Computed values

* La₂ScAlO₆ in R3̄, (0001) biaxial strain, ε = +1%: DFT-PBEsol mh* (harmonic average over directions) 0.982 m_e, energy relative to the unstrained structure 2.571 meV/atom, mean in-plane stress σ∥ (positive = tensile) 3.685 GPa
* zirconium(IV) chloride in P2/c: DFT (LDA) (remark: doubtful) mh* (harmonic average over directions) 1.367 m_e
* Li₂PbMgP₂O₈ in P3̄, ε = +1.6% along [112̄0], all other strain components zero: DFT (LDA) (remark: doubtful) mh* (harmonic average over directions) 4.375 m_e
* WMoSe₂Te₂ in P6̄m2: rSCAN mh* (harmonic average over directions) 0.625 m_e
* Ge₃Si₃N₈ in Pm, -2% [001] uniaxial strain: DFT-PBEsol mh* (harmonic average over directions) 1.234 m_e, energy relative to the unstrained structure 3.536 meV/atom, σ (uniaxial, tension positive) -4.763 GPa
* gamma-GaSe in R3m, +1% biaxial strain in the (0001) plane: r2SCAN+D3(BJ) mh* (harmonic average over directions) 0.290 m_e, energy relative to the unstrained structure 1.767 meV/atom, mean in-plane stress σ∥ (positive = tensile) 1.188 GPa [observed: GaSe (phase not stated): hole mass 0.5 m_e (density-of-states, approximate value, p-type, Hall constant)]
* Ga₃Al₃P₅As in P3m1, (0001) biaxial strain, ε = +0.5%: RPBE mh* (harmonic average over directions) 0.318 m_e, energy relative to the unstrained structure 0.545 meV/atom, mean in-plane stress σ∥ (positive = tensile) 0.846 GPa
* W₂SSeTe₂ in P3m1, 2 GPa: DFT (LDA) mh* (harmonic average over directions) 0.892 m_e